Simulation summary

* FeNiPt6 (P4/mmm, tetragonal): r2SCAN ρ 18.4 g/cm^3
* WRu2Pt4 (C2/m): r2SCAN absorptive part ε2 of the interband dielectric function averaged from 800 to 2500 nm 90
* LaSc5In4 (P4/mmm): r2SCAN In 5s PDOS per atom integrated over occupied states 1.2, occupied In 5s band centre relative to EF -5.95 eV, In 5p PDOS per atom integrated over occupied states 2.5, occupied In 5p band centre relative to EF -2.53 eV
* Li2BeGeS4 (I-4, tetragonal): r2SCAN E_form -1.09 eV atom⁻¹
* La2Pd2Au (Cmmm): r2SCAN density of states at the Fermi energy including spin-orbit interaction 0.68 per eV per atom
* CeAg3Cl7 (Cm, monoclinic): r2SCAN+rVV10 Ag 4d PDOS per atom integrated over occupied states 9.9, centroid of the occupied Ag 4d PDOS (E_VBM = 0) -2.09 eV, Ce 5d PDOS per atom integrated over occupied states 1.9, Ce 4f PDOS per atom integrated over occupied states 1.0, centroid of the occupied Ce 4f PDOS (E_VBM = 0) -1.66 eV, Cl 3p PDOS per atom integrated over occupied states 5.4
* PbCrF4 (I4/mcm, tetragonal): HSE06 calculated electronic band gap 3.33 eV
* Pt3Se4 (R-3m): r2SCAN+rVV10 Bader partial charge averaged over Pt sites 0.03 e, Bader partial charge averaged over Se sites -0.02 e